Relaxed structures from a DFT study of an adlayer of atomic F on Al-terminated Ni2Al3(10-11)

They can include metastable forms and reference structures, such as a clean host or a free molecule. Learned potentials proposed many of the starting structures, and made any amorphous part.

A slab (Al60F13Ni30), relaxed in rev-vdW-DF2 with the first 50 atoms held:
103
Lattice="11.7163 0 0 -5.5533 10.3166 0 0 0 25" pbc="T T F"
Al 5.361 1.13 6
Al 1.908 3.193 6
Al -1.546 5.256 6
Al 6.716 7.32 6
Al 3.262 9.383 6
Al 2.685 0.572 6.107
Al 8.154 1.882 6.054
Al -0.769 2.635 6.107
Al 4.7 3.946 6.054
Al 7.493 4.698 6.107
Al 1.246 6.009 6.054
Al 4.039 6.762 6.107
Al -2.208 8.072 6.054
Al 0.585 8.825 6.107
Al 6.055 10.136 6.054
Ni 9.837 0.777 7.418
Ni 6.383 2.841 7.418
Ni 2.929 4.904 7.418
Ni -0.524 6.967 7.418
Ni -3.978 9.031 7.418
Ni 7.162 0.221 7.528
Ni 3.708 2.284 7.528
Ni 0.254 4.348 7.528
Ni -3.2 6.411 7.528
Ni 5.063 8.474 7.528
Al 2.598 0.427 8.839
Al -0.856 2.49 8.839
Al 7.407 4.553 8.839
Al 3.953 6.617 8.839
Al 0.499 8.68 8.839
Al 5.391 1.179 8.892
Al 8.184 1.932 8.946
Al 1.937 3.243 8.892
Al 4.73 3.995 8.946
Al -1.517 5.306 8.892
Al 1.276 6.059 8.946
Al 6.746 7.369 8.892
Al -2.178 8.122 8.946
Al 3.292 9.433 8.892
Al 6.085 10.185 8.946
Ni 7.074 0.074 10.257
Ni 3.62 2.138 10.257
Ni 0.166 4.201 10.257
Ni -3.287 6.264 10.257
Ni 4.975 8.328 10.257
Ni 0.945 1.582 10.366
Ni 9.207 3.645 10.366
Ni 5.753 5.708 10.366
Ni 2.299 7.771 10.366
Ni -1.155 9.835 10.366
Al 4.655 3.841 11.595
Al 8.115 1.783 11.695
Al -0.863 2.508 11.701
Al 1.953 3.258 11.748
Al 7.47 4.67 11.705
Al -1.45 5.415 11.7
Al 1.218 5.904 11.663
Al 3.961 6.63 11.724
Al 6.804 7.426 11.713
Al -2.239 7.998 11.707
Al 3.311 9.495 11.739
Al 5.992 10.041 11.663
Al 2.616 0.491 11.786
Al 5.42 1.233 11.829
Al 0.562 8.774 11.802
Ni 6.526 2.981 13.041
Ni 0.797 1.395 13.122
Ni 5.616 5.528 13.095
Ni 2.241 7.543 13.149
Ni -1.262 9.76 13.129
Ni 9.84 0.888 13.238
Ni 9.12 3.605 13.162
Ni -0.382 7.129 13.231
Ni -3.932 9.082 13.232
Ni 2.966 4.839 13.27
Al 4.69 3.668 14.322
Al 6.49 7.425 14.346
Al 1.871 3.09 14.428
Al -1.455 5.331 14.352
Al 3.509 9.2 14.36
Al -0.718 2.698 14.495
Al 1.131 5.703 14.548
Al 5.532 0.857 14.624
Al 7.357 4.715 14.558
Al 3.972 6.531 14.603
Al -2.18 8.076 14.619
Al 5.916 10.025 14.55
Al 8.434 2.215 14.936
Al 2.286 0.243 14.984
Al 0.939 8.311 15.045
F 7.154 1.143 15.509
F 4.899 2.319 15.582
F 7.165 6.222 15.616
F 2.502 1.883 15.748
F -2.118 6.526 15.656
F 2.465 9.072 15.851
F 0.065 9.663 15.86
F 9.931 2.276 16.025
F 7.684 3.617 15.982
F 0.703 0.094 16.059
F 1.021 6.829 16.102
F -2.508 9.253 16.056
F 4.006 6.279 16.281

A slab (Al60F15Ni30), relaxed in rev-vdW-DF2 with the first 50 atoms held:
105
Lattice="11.7163 0 0 -5.5533 10.3166 0 0 0 25" pbc="T T F"
Al 5.361 1.13 6
Al 1.908 3.193 6
Al -1.546 5.256 6
Al 6.716 7.32 6
Al 3.262 9.383 6
Al 2.685 0.572 6.107
Al 8.154 1.882 6.054
Al -0.769 2.635 6.107
Al 4.7 3.946 6.054
Al 7.493 4.698 6.107
Al 1.246 6.009 6.054
Al 4.039 6.762 6.107
Al -2.208 8.072 6.054
Al 0.585 8.825 6.107
Al 6.055 10.136 6.054
Ni 9.837 0.777 7.418
Ni 6.383 2.841 7.418
Ni 2.929 4.904 7.418
Ni -0.524 6.967 7.418
Ni -3.978 9.031 7.418
Ni 7.162 0.221 7.528
Ni 3.708 2.284 7.528
Ni 0.254 4.348 7.528
Ni -3.2 6.411 7.528
Ni 5.063 8.474 7.528
Al 2.598 0.427 8.839
Al -0.856 2.49 8.839
Al 7.407 4.553 8.839
Al 3.953 6.617 8.839
Al 0.499 8.68 8.839
Al 5.391 1.179 8.892
Al 8.184 1.932 8.946
Al 1.937 3.243 8.892
Al 4.73 3.995 8.946
Al -1.517 5.306 8.892
Al 1.276 6.059 8.946
Al 6.746 7.369 8.892
Al -2.178 8.122 8.946
Al 3.292 9.433 8.892
Al 6.085 10.185 8.946
Ni 7.074 0.074 10.257
Ni 3.62 2.138 10.257
Ni 0.166 4.201 10.257
Ni -3.287 6.264 10.257
Ni 4.975 8.328 10.257
Ni 0.945 1.582 10.366
Ni 9.207 3.645 10.366
Ni 5.753 5.708 10.366
Ni 2.299 7.771 10.366
Ni -1.155 9.835 10.366
Al 1.222 5.9 11.645
Al 8.063 1.807 11.75
Al -0.869 2.49 11.706
Al 1.961 3.271 11.728
Al 4.643 3.839 11.665
Al 7.42 4.575 11.697
Al -1.46 5.386 11.702
Al 3.952 6.617 11.674
Al 6.8 7.436 11.728
Al -2.275 7.94 11.695
Al 0.549 8.707 11.71
Al 6 10.052 11.692
Al 2.622 0.49 11.78
Al 5.405 1.251 11.811
Al 3.311 9.505 11.759
Ni 5.651 5.584 13.042
Ni -1.314 9.541 13.009
Ni 0.841 1.43 13.142
Ni 2.249 7.59 13.114
Ni 6.401 2.972 13.225
Ni 9.119 3.586 13.171
Ni 2.981 4.903 13.2
Ni -0.373 7.09 13.178
Ni 9.821 0.905 13.29
Ni -3.876 9.163 13.311
Al -1.407 5.311 14.338
Al 6.527 7.486 14.341
Al 1.869 3.175 14.393
Al 3.454 9.289 14.424
Al -0.732 2.696 14.501
Al 7.416 4.779 14.521
Al 1.18 5.747 14.485
Al 4.019 6.691 14.473
F 0.619 10.124 14.481
Al 5.938 10.067 14.567
Al 4.664 4.12 14.702
Al 5.67 1.516 14.947
Al -1.955 8.136 14.95
Al 0.945 8.348 15.045
Al 8.399 2.291 15.081
Al 2.288 0.384 15.23
F 4.127 0.705 15.428
F 7.217 6.314 15.576
F -2.068 6.438 15.678
F 2.265 2.152 15.877
F 4.318 5.553 15.925
F 2.361 9.145 15.926
F 4.941 2.941 16.032
F 7.857 3.853 16.027
F 1.343 6.724 16.019
F 0.614 0.234 16.124
F 7.145 1.426 16.078
F 9.972 2.325 16.069
F -0.484 8.496 16.095
F -2.849 9.162 16.204

A slab (Al60F15Ni30), relaxed in rev-vdW-DF2 with the first 50 atoms held:
105
Lattice="11.7163 0 0 -5.5533 10.3166 0 0 0 25" pbc="T T F"
Al 5.361 1.13 6
Al 1.908 3.193 6
Al -1.546 5.256 6
Al 6.716 7.32 6
Al 3.262 9.383 6
Al 2.685 0.572 6.107
Al 8.154 1.882 6.054
Al -0.769 2.635 6.107
Al 4.7 3.946 6.054
Al 7.493 4.698 6.107
Al 1.246 6.009 6.054
Al 4.039 6.762 6.107
Al -2.208 8.072 6.054
Al 0.585 8.825 6.107
Al 6.055 10.136 6.054
Ni 9.837 0.777 7.418
Ni 6.383 2.841 7.418
Ni 2.929 4.904 7.418
Ni -0.524 6.967 7.418
Ni -3.978 9.031 7.418
Ni 7.162 0.221 7.528
Ni 3.708 2.284 7.528
Ni 0.254 4.348 7.528
Ni -3.2 6.411 7.528
Ni 5.063 8.474 7.528
Al 2.598 0.427 8.839
Al -0.856 2.49 8.839
Al 7.407 4.553 8.839
Al 3.953 6.617 8.839
Al 0.499 8.68 8.839
Al 5.391 1.179 8.892
Al 8.184 1.932 8.946
Al 1.937 3.243 8.892
Al 4.73 3.995 8.946
Al -1.517 5.306 8.892
Al 1.276 6.059 8.946
Al 6.746 7.369 8.892
Al -2.178 8.122 8.946
Al 3.292 9.433 8.892
Al 6.085 10.185 8.946
Ni 7.074 0.074 10.257
Ni 3.62 2.138 10.257
Ni 0.166 4.201 10.257
Ni -3.287 6.264 10.257
Ni 4.975 8.328 10.257
Ni 0.945 1.582 10.366
Ni 9.207 3.645 10.366
Ni 5.753 5.708 10.366
Ni 2.299 7.771 10.366
Ni -1.155 9.835 10.366
Al 1.222 5.9 11.645
Al -0.869 2.49 11.706
Al 1.961 3.271 11.728
Al 4.642 3.839 11.665
Al 7.42 4.575 11.697
Al -1.46 5.386 11.702
Al 3.951 6.617 11.674
Al 6.8 7.436 11.727
Al -2.275 7.94 11.694
Al 0.55 8.707 11.711
Al 6.001 10.052 11.692
Al 2.622 0.491 11.78
Al 5.404 1.25 11.812
Al 8.063 1.807 11.75
Al 3.311 9.505 11.759
Ni 5.65 5.584 13.042
Ni -1.315 9.54 13.01
Ni 0.841 1.43 13.142
Ni 2.25 7.59 13.114
Ni 6.401 2.972 13.226
Ni 9.119 3.586 13.171
Ni 2.981 4.904 13.2
Ni -0.374 7.091 13.179
Ni 9.822 0.905 13.289
Ni -3.876 9.164 13.309
Al -1.406 5.311 14.339
Al 6.526 7.487 14.34
Al 1.868 3.176 14.392
Al 3.453 9.29 14.425
Al -0.732 2.695 14.502
Al 7.416 4.779 14.522
Al 1.18 5.748 14.485
Al 4.019 6.692 14.472
F 0.62 10.126 14.483
Al 5.939 10.068 14.567
Al 4.664 4.122 14.703
Al 5.67 1.519 14.95
Al -1.952 8.134 14.951
Al 0.946 8.35 15.044
Al 8.399 2.291 15.082
Al 2.289 0.383 15.229
F 4.127 0.705 15.431
F 7.221 6.317 15.575
F -2.064 6.438 15.681
F 2.265 2.152 15.874
F 4.316 5.554 15.925
F 2.362 9.145 15.927
F 4.939 2.943 16.033
F 7.858 3.855 16.028
F 1.341 6.725 16.019
F 0.616 0.233 16.123
F 7.144 1.427 16.082
F 9.973 2.325 16.069
F -0.483 8.499 16.097
F -2.849 9.159 16.203

A slab (Al60F15Ni30), relaxed in rev-vdW-DF2 with the first 50 atoms held:
105
Lattice="11.7163 0 0 -5.5533 10.3166 0 0 0 25" pbc="T T F"
Al 5.361 1.13 6
Al 1.908 3.193 6
Al -1.546 5.256 6
Al 6.716 7.32 6
Al 3.262 9.383 6
Al 2.685 0.572 6.107
Al 8.154 1.882 6.054
Al -0.769 2.635 6.107
Al 4.7 3.946 6.054
Al 7.493 4.698 6.107
Al 1.246 6.009 6.054
Al 4.039 6.762 6.107
Al -2.208 8.072 6.054
Al 0.585 8.825 6.107
Al 6.055 10.136 6.054
Ni 9.837 0.777 7.418
Ni 6.383 2.841 7.418
Ni 2.929 4.904 7.418
Ni -0.524 6.967 7.418
Ni -3.978 9.031 7.418
Ni 7.162 0.221 7.528
Ni 3.708 2.284 7.528
Ni 0.254 4.348 7.528
Ni -3.2 6.411 7.528
Ni 5.063 8.474 7.528
Al 2.598 0.427 8.839
Al -0.856 2.49 8.839
Al 7.407 4.553 8.839
Al 3.953 6.617 8.839
Al 0.499 8.68 8.839
Al 5.391 1.179 8.892
Al 8.184 1.932 8.946
Al 1.937 3.243 8.892
Al 4.73 3.995 8.946
Al -1.517 5.306 8.892
Al 1.276 6.059 8.946
Al 6.746 7.369 8.892
Al -2.178 8.122 8.946
Al 3.292 9.433 8.892
Al 6.085 10.185 8.946
Ni 7.074 0.074 10.257
Ni 3.62 2.138 10.257
Ni 0.166 4.201 10.257
Ni -3.287 6.264 10.257
Ni 4.975 8.328 10.257
Ni 0.945 1.582 10.366
Ni 9.207 3.645 10.366
Ni 5.753 5.708 10.366
Ni 2.299 7.771 10.366
Ni -1.155 9.835 10.366
Al 1.149 5.959 11.629
Al -2.231 7.97 11.589
Al 2.633 0.466 11.698
Al 8.114 1.796 11.732
Al -0.843 2.498 11.723
Al 1.996 3.337 11.679
Al -1.51 5.343 11.713
Al 3.961 6.7 11.693
Al 6.779 7.414 11.723
Al 0.533 8.757 11.749
Al 6.043 10.029 11.685
Al 5.428 1.243 11.8
Al 4.669 3.842 11.766
Al 3.339 9.5 11.765
Al 7.428 4.608 11.89
Ni -1.247 9.684 13.019
Ni 0.961 1.486 13.13
Ni 2.933 5.082 13.086
Ni 5.554 5.637 13.121
Ni -0.504 7.018 13.142
Ni 2.148 7.679 13.124
Ni -3.881 9.07 13.137
Ni 9.151 3.466 13.197
Ni 10.018 0.796 13.279
Ni 6.464 2.9 13.457
Al 1.92 3.348 14.325
Al -1.389 5.168 14.364
Al 6.75 7.265 14.392
Al -2.262 7.975 14.393
Al 3.27 9.396 14.446
Al 5.4 0.978 14.489
Al 1.151 5.868 14.511
Al 2.624 0.436 14.564
Al -0.691 2.567 14.576
Al 3.894 6.693 14.567
Al 8.25 1.801 14.721
Al 6.191 10.099 14.682
Al 0.296 8.375 14.917
Al 4.843 4.156 14.962
Al 7.718 4.362 15.366
F 3.317 3.3 15.552
F 6.1 8.496 15.605
F 8.336 0.281 15.747
F 3.938 0.988 15.67
F 7.331 6.162 15.704
F 3.725 8.142 15.695
F 0.498 9.969 15.687
F 1.379 0.241 15.919
F -2.318 5.069 15.931
F -1.366 8.214 15.949
F 4.156 5.624 15.991
F 1.025 7.069 16.004
F 8.242 2.828 16.234
F -0.654 2.317 16.257
F 6.109 4.099 16.285

A slab (Al60F15Ni30), relaxed in rev-vdW-DF2 with the first 50 atoms held:
105
Lattice="11.7163 0 0 -5.5533 10.3166 0 0 0 25" pbc="T T F"
Al 5.361 1.13 6
Al 1.908 3.193 6
Al -1.546 5.256 6
Al 6.716 7.32 6
Al 3.262 9.383 6
Al 2.685 0.572 6.107
Al 8.154 1.882 6.054
Al -0.769 2.635 6.107
Al 4.7 3.946 6.054
Al 7.493 4.698 6.107
Al 1.246 6.009 6.054
Al 4.039 6.762 6.107
Al -2.208 8.072 6.054
Al 0.585 8.825 6.107
Al 6.055 10.136 6.054
Ni 9.837 0.777 7.418
Ni 6.383 2.841 7.418
Ni 2.929 4.904 7.418
Ni -0.524 6.967 7.418
Ni -3.978 9.031 7.418
Ni 7.162 0.221 7.528
Ni 3.708 2.284 7.528
Ni 0.254 4.348 7.528
Ni -3.2 6.411 7.528
Ni 5.063 8.474 7.528
Al 2.598 0.427 8.839
Al -0.856 2.49 8.839
Al 7.407 4.553 8.839
Al 3.953 6.617 8.839
Al 0.499 8.68 8.839
Al 5.391 1.179 8.892
Al 8.184 1.932 8.946
Al 1.937 3.243 8.892
Al 4.73 3.995 8.946
Al -1.517 5.306 8.892
Al 1.276 6.059 8.946
Al 6.746 7.369 8.892
Al -2.178 8.122 8.946
Al 3.292 9.433 8.892
Al 6.085 10.185 8.946
Ni 7.074 0.074 10.257
Ni 3.62 2.138 10.257
Ni 0.166 4.201 10.257
Ni -3.287 6.264 10.257
Ni 4.975 8.328 10.257
Ni 0.945 1.582 10.366
Ni 9.207 3.645 10.366
Ni 5.753 5.708 10.366
Ni 2.299 7.771 10.366
Ni -1.155 9.835 10.366
Al 1.13 5.96 11.635
Al -2.245 7.971 11.605
Al 2.642 0.473 11.711
Al 8.113 1.798 11.735
Al -0.843 2.5 11.727
Al 1.993 3.337 11.684
Al -1.523 5.34 11.728
Al 3.967 6.692 11.678
Al 6.781 7.418 11.71
Al 0.52 8.737 11.719
Al 3.351 9.512 11.739
Al 6.058 10.031 11.68
Al 5.431 1.235 11.811
Al 4.66 3.837 11.77
Al 7.422 4.601 11.889
Ni -1.233 9.674 13.046
Ni 0.96 1.488 13.132
Ni 2.914 5.101 13.081
Ni 5.546 5.632 13.107
Ni 2.18 7.686 13.083
Ni -3.869 9.067 13.127
Ni 9.145 3.47 13.213
Ni -0.542 7.019 13.159
Ni 10.027 0.789 13.274
Ni 6.456 2.892 13.459
Al 1.911 3.37 14.331
Al -1.357 5.151 14.394
Al 6.741 7.281 14.351
Al 3.311 9.391 14.427
Al 5.366 1.003 14.521
Al 1.144 5.911 14.529
Al -2.231 8.018 14.486
Al 2.599 0.423 14.591
Al -0.691 2.545 14.583
Al 3.909 6.673 14.564
Al 0.522 8.507 14.648
Al 8.238 1.78 14.708
Al 6.193 10.073 14.679
Al 4.889 4.158 14.974
Al 7.79 4.35 15.368
F 3.331 3.327 15.532
F 7.449 6.177 15.579
F 6.104 8.469 15.606
F 8.287 0.246 15.716
F 3.901 1.014 15.68
F 3.731 8.127 15.676
F 0.416 9.947 15.698
F 1.342 0.245 15.925
F 0.968 7.207 15.919
F -2.267 5.016 15.971
F 4.186 5.619 15.996
F 8.248 2.785 16.228
F -2.067 8.177 16.165
F -0.657 2.299 16.262
F 6.184 4.164 16.282

A slab (Al60F20Ni30), relaxed in rev-vdW-DF2 with the first 50 atoms held:
110
Lattice="11.7163 0 0 -5.5533 10.3166 0 0 0 25" pbc="T T F"
Al 5.361 1.13 6
Al 1.908 3.193 6
Al -1.546 5.256 6
Al 6.716 7.32 6
Al 3.262 9.383 6
Al 2.685 0.572 6.107
Al 8.154 1.882 6.054
Al -0.769 2.635 6.107
Al 4.7 3.946 6.054
Al 7.493 4.698 6.107
Al 1.246 6.009 6.054
Al 4.039 6.762 6.107
Al -2.208 8.072 6.054
Al 0.585 8.825 6.107
Al 6.055 10.136 6.054
Ni 9.837 0.777 7.418
Ni 6.383 2.841 7.418
Ni 2.929 4.904 7.418
Ni -0.524 6.967 7.418
Ni -3.978 9.031 7.418
Ni 7.162 0.221 7.528
Ni 3.708 2.284 7.528
Ni 0.254 4.348 7.528
Ni -3.2 6.411 7.528
Ni 5.063 8.474 7.528
Al 2.598 0.427 8.839
Al -0.856 2.49 8.839
Al 7.407 4.553 8.839
Al 3.953 6.617 8.839
Al 0.499 8.68 8.839
Al 5.391 1.179 8.892
Al 8.184 1.932 8.946
Al 1.937 3.243 8.892
Al 4.73 3.995 8.946
Al -1.517 5.306 8.892
Al 1.276 6.059 8.946
Al 6.746 7.369 8.892
Al -2.178 8.122 8.946
Al 3.292 9.433 8.892
Al 6.085 10.185 8.946
Ni 7.074 0.074 10.257
Ni 3.62 2.138 10.257
Ni 0.166 4.201 10.257
Ni -3.287 6.264 10.257
Ni 4.975 8.328 10.257
Ni 0.945 1.582 10.366
Ni 9.207 3.645 10.366
Ni 5.753 5.708 10.366
Ni 2.299 7.771 10.366
Ni -1.155 9.835 10.366
Al 8.1 1.762 11.617
Al 5.46 1.285 11.672
Al -0.88 2.415 11.65
Al 1.957 3.316 11.694
Al 4.634 3.864 11.705
Al 1.147 5.908 11.675
Al 3.965 6.668 11.723
Al 0.521 8.707 11.706
Al 2.648 0.524 11.778
Al 7.46 4.68 11.761
Al 6.786 7.454 11.772
Al -2.242 7.964 11.759
Al 3.318 9.465 11.774
Al 6.02 10.002 11.771
Al -1.476 5.3 11.977
Ni 9.112 3.372 13.009
Ni 2.182 7.573 13.036
Ni 0.823 1.481 13.056
Ni 6.509 3.013 13.098
Ni 2.962 4.994 13.146
Ni 5.591 5.617 13.087
Ni -1.149 9.78 13.069
Ni -3.827 9.183 13.245
Ni -0.445 7.114 13.287
Ni 9.904 0.714 13.467
Al 5.163 1.368 14.256
Al -0.742 2.843 14.288
Al 2.057 3.175 14.29
Al 7.987 1.639 14.391
Al 6.927 7.263 14.418
Al 3.441 9.08 14.389
F 8.351 6 14.569
Al 0.635 8.842 14.568
Al 1.157 5.982 14.713
Al 3.884 6.291 14.885
F 0.519 4.13 15.033
Al 5.418 4.103 14.957
Al 1.531 0.504 15.087
Al 8.296 4.146 15.074
Al -2.037 8.973 15.098
F 6.596 0.779 15.266
Al -1.483 6.263 15.271
F 4.393 7.945 15.432
F 4.676 2.523 15.607
F 2.105 9.025 15.644
F 2.111 2.18 15.797
Al 10.338 0.684 15.939
F 8.302 2.491 15.975
F 2.407 6.334 15.985
F -0.403 9.077 16.03
F -0.845 2.39 16.087
F 6.846 4.444 16.064
F 4.513 5.126 16.14
F 6.745 7.41 16.084
F -2.125 4.813 16.157
F 0.012 6.172 16.249
F -2.301 7.546 16.196
F -2.751 10.164 16.229
F 0.269 0.106 16.301
F 9.439 0.172 17.233

A slab (Al60F20Ni30), relaxed in rev-vdW-DF2 with the first 50 atoms held:
110
Lattice="11.7163 0 0 -5.5533 10.3166 0 0 0 25" pbc="T T F"
Al 5.361 1.13 6
Al 1.908 3.193 6
Al -1.546 5.256 6
Al 6.716 7.32 6
Al 3.262 9.383 6
Al 2.685 0.572 6.107
Al 8.154 1.882 6.054
Al -0.769 2.635 6.107
Al 4.7 3.946 6.054
Al 7.493 4.698 6.107
Al 1.246 6.009 6.054
Al 4.039 6.762 6.107
Al -2.208 8.072 6.054
Al 0.585 8.825 6.107
Al 6.055 10.136 6.054
Ni 9.837 0.777 7.418
Ni 6.383 2.841 7.418
Ni 2.929 4.904 7.418
Ni -0.524 6.967 7.418
Ni -3.978 9.031 7.418
Ni 7.162 0.221 7.528
Ni 3.708 2.284 7.528
Ni 0.254 4.348 7.528
Ni -3.2 6.411 7.528
Ni 5.063 8.474 7.528
Al 2.598 0.427 8.839
Al -0.856 2.49 8.839
Al 7.407 4.553 8.839
Al 3.953 6.617 8.839
Al 0.499 8.68 8.839
Al 5.391 1.179 8.892
Al 8.184 1.932 8.946
Al 1.937 3.243 8.892
Al 4.73 3.995 8.946
Al -1.517 5.306 8.892
Al 1.276 6.059 8.946
Al 6.746 7.369 8.892
Al -2.178 8.122 8.946
Al 3.292 9.433 8.892
Al 6.085 10.185 8.946
Ni 7.074 0.074 10.257
Ni 3.62 2.138 10.257
Ni 0.166 4.201 10.257
Ni -3.287 6.264 10.257
Ni 4.975 8.328 10.257
Ni 0.945 1.582 10.366
Ni 9.207 3.645 10.366
Ni 5.753 5.708 10.366
Ni 2.299 7.771 10.366
Ni -1.155 9.835 10.366
Al 8.144 1.74 11.597
Al -0.861 2.416 11.625
Al 1.949 3.342 11.64
Al 5.464 1.27 11.681
Al 4.634 3.828 11.708
Al 7.454 4.654 11.744
Al 1.12 5.97 11.682
Al 3.989 6.672 11.729
Al 6.788 7.449 11.706
Al 6.025 10.011 11.68
Al 2.64 0.543 11.754
Al -2.229 7.983 11.762
Al 0.506 8.758 11.798
Al 3.311 9.427 11.843
Al -1.471 5.332 11.966
Ni 9.139 3.405 13.001
Ni 0.821 1.428 13.144
Ni 6.575 2.96 13.117
Ni 2.912 5.027 13.053
Ni 5.599 5.507 13.085
Ni 2.22 7.607 13.089
Ni -3.876 9.182 13.129
Ni 9.99 0.692 13.24
Ni -1.298 9.82 13.215
Ni -0.478 7.202 13.433
Al -0.722 2.958 14.238
Al 2.084 3.225 14.186
Al 5.281 1.346 14.272
Al 8.168 1.552 14.322
Al 6.924 7.015 14.254
Al 1.171 5.972 14.713
Al 1.004 8.836 14.682
Al 3.775 9.112 14.67
F 8.388 5.983 14.751
Al 3.878 6.07 14.847
Al 2.331 0.573 14.878
F 6.781 0.456 15.045
Al 5.597 3.989 15.021
Al 8.375 4.02 15.131
F 0.622 4.068 15.102
Al 11.276 0.589 15.242
Al -1.593 8.794 15.288
Al -1.443 6.169 15.383
F 4.575 7.615 15.38
F 7.09 8.117 15.536
F 2.688 2.284 15.585
F 5.143 2.364 15.801
F -0.784 2.23 15.937
F 2.429 8.93 15.863
F 8.317 2.34 15.956
F 2.454 6.208 15.993
F 4.527 4.916 16.122
F 1.018 0.4 16.187
F 6.967 4.422 16.162
F -2.058 4.685 16.235
F -0.017 8.907 16.185
F 4.713 9.863 16.208
F 0.074 6.063 16.314
F -2.251 10.13 16.265
F -2.148 7.48 16.4

A slab (Al60F20Ni30), relaxed in rev-vdW-DF2 with the first 50 atoms held:
110
Lattice="11.7163 0 0 -5.5533 10.3166 0 0 0 25" pbc="T T F"
Al 5.361 1.13 6
Al 1.908 3.193 6
Al -1.546 5.256 6
Al 6.716 7.32 6
Al 3.262 9.383 6
Al 2.685 0.572 6.107
Al 8.154 1.882 6.054
Al -0.769 2.635 6.107
Al 4.7 3.946 6.054
Al 7.493 4.698 6.107
Al 1.246 6.009 6.054
Al 4.039 6.762 6.107
Al -2.208 8.072 6.054
Al 0.585 8.825 6.107
Al 6.055 10.136 6.054
Ni 9.837 0.777 7.418
Ni 6.383 2.841 7.418
Ni 2.929 4.904 7.418
Ni -0.524 6.967 7.418
Ni -3.978 9.031 7.418
Ni 7.162 0.221 7.528
Ni 3.708 2.284 7.528
Ni 0.254 4.348 7.528
Ni -3.2 6.411 7.528
Ni 5.063 8.474 7.528
Al 2.598 0.427 8.839
Al -0.856 2.49 8.839
Al 7.407 4.553 8.839
Al 3.953 6.617 8.839
Al 0.499 8.68 8.839
Al 5.391 1.179 8.892
Al 8.184 1.932 8.946
Al 1.937 3.243 8.892
Al 4.73 3.995 8.946
Al -1.517 5.306 8.892
Al 1.276 6.059 8.946
Al 6.746 7.369 8.892
Al -2.178 8.122 8.946
Al 3.292 9.433 8.892
Al 6.085 10.185 8.946
Ni 7.074 0.074 10.257
Ni 3.62 2.138 10.257
Ni 0.166 4.201 10.257
Ni -3.287 6.264 10.257
Ni 4.975 8.328 10.257
Ni 0.945 1.582 10.366
Ni 9.207 3.645 10.366
Ni 5.753 5.708 10.366
Ni 2.299 7.771 10.366
Ni -1.155 9.835 10.366
Al -0.873 2.461 11.593
Al 6.042 10.001 11.593
Al 5.426 1.254 11.666
Al 8.049 1.805 11.709
Al 4.564 3.9 11.695
Al -2.281 7.942 11.688
Al 0.556 8.775 11.719
Al 3.344 9.523 11.662
Al 2.673 0.459 11.756
Al 7.446 4.581 11.769
Al -1.474 5.341 11.771
Al 1.223 5.916 11.761
Al 3.945 6.707 11.781
Al 6.772 7.405 11.83
Al 1.942 3.286 11.995
Ni 0.858 1.341 12.98
Ni 5.661 5.601 13.028
Ni 9.881 0.874 13.089
Ni 6.327 2.95 13.145
Ni -0.449 7.093 13.131
Ni -1.225 9.587 13.061
Ni 9.16 3.426 13.171
Ni -3.874 9.108 13.225
Ni 2.117 7.728 13.252
Ni 3.009 5.165 13.433
Al 5.211 1.177 14.22
Al -0.525 2.623 14.232
Al 3.129 9.562 14.274
Al 5.946 9.957 14.332
Al -1.456 5.313 14.428
Al 7.253 7.212 14.59
Al 4.757 4.01 14.701
Al 4.495 6.827 14.658
F 0.247 4.139 14.818
Al 0.308 8.807 14.841
F 3.641 1.798 14.898
Al 7.425 4.01 14.866
Al 1.878 1.077 15.108
Al 8.949 1.794 15.118
F 8.133 5.657 15.093
F 4.666 8.768 15.087
Al -2.407 8.913 15.125
Al 2.109 4.08 15.386
Al 1.924 6.709 15.363
F 6.012 0.253 15.553
F 5.961 6.956 15.799
F 0.348 0.197 15.938
F 8.495 0.216 15.877
F -1.212 2.277 15.927
F 6.065 4.382 15.992
F -3.449 7.814 16.046
F -1.28 5.705 16.057
F -1 8.509 16.103
F 2.785 0.004 16.222
F 1.607 2.531 16.172
F 8.014 2.864 16.196
F 3.712 3.88 16.239
F 3.534 6.842 16.197
F 1.302 8.096 16.284
F 1.504 5.37 16.503
